First-principles data

1. short-circuited Ru(0001)/Hf0.5Zr0.5O2(111)/Ru(0001) capacitor with a polar Pca2_1 film, film thickness 6 cation planes, ordered cation arrangement, misfit strain taken up by hcp Ru, sharp interfaces, no domain walls, P measured from cubic fluorite, O-rich upper interface (+1/2 per outermost cation), P toward the upper interface: PBEsol on r2SCAN+rVV10 geometries (remark: not checked against measurements; includes any change in the interface's reconstruction) energy change from the stoichiometric interface (relative to O2 at 0 K, uncorrected) -3.03 eV per O added
2. a shorted capacitor of polar (Pca21) Hf0.5Zr0.5O2 (001) between Ti-ended TiN(111) electrodes, 8 cation planes thick, ordered alloy, rock-salt TiN strained to fit the film, abrupt single-domain model, polarization counted from cubic fluorite, with 1/2 O added for each outermost cation at its top interface, polarized away from the top interface: spin-polarized r2SCAN+rVV10 on geometries relaxed without spin (remark: not checked against measurements; the film became distorted at an interface; the reference film became distorted at an interface; includes any change in the interface's reconstruction) energy change from the stoichiometric interface (relative to O2 at 0 K, uncorrected) -5.72 eV per O added